DFT results

When BiPTeZn (R3̄m, No. 166) is calculated with rev-vdW-DF2, the orientationally averaged effective hole mass (harmonic average) is 0.212 m0.